Simulation summary

When the (11-20) surface of MoCoNiSi3 (space group R3m) (7.5 Å film) is calculated with PET-OMat-S (machine-learned potential), the surface energy σ is 1.8 J m⁻². When a (110)-oriented surface of tetragonal SiS2 (space group I-42d, tetragonal) (6.0 Å thick film) is calculated with GGA-PBEsol (remark: doubtful: it includes the strain energy of another functional's geometry), the surface energy σ is 0.7 J m⁻². When a (010)-oriented surface of Cu2InAlO4 (space group C2/m, monoclinic) (6.1 Å thick film) is calculated with SevenNet-0 (machine-learned potential), the surface energy σ is 0.7 J m⁻². When a (110)-oriented surface of CsCl-type FeRh (6.3 Å thick film) is calculated with r²SCAN (remark: doubtful: it includes the strain energy of another functional's geometry), the surface energy σ is 2.1 J m⁻². When the (100) surface of WIrO4 (space group Cmmm) (13.1 Å film) is calculated with GGA-PBEsol, the surface energy σ is 1.8 J m⁻². We ran GGA-PBE on a (11-20)-oriented surface of Bi3Se2S (space group P-3m1, trigonal) (4.5 Å thick film) (remark: doubtful: it includes the strain energy of another functional's geometry) and found that its surface energy σ is 0.3 J m⁻². We ran PET-OMAD-S (machine-learned potential) on a (010)-oriented surface of GeSi2N4 (space group P2_1/m, monoclinic) (5.9 Å thick film) and found that its surface energy σ is 2.5 J m⁻². We ran DFT-LDA on the (100) surface of MgZn2Te3 (space group Imm2) (6.5 Å film) (remark: doubtful: it includes the strain energy of another functional's geometry) and found that its surface energy σ is 0.4 J m⁻².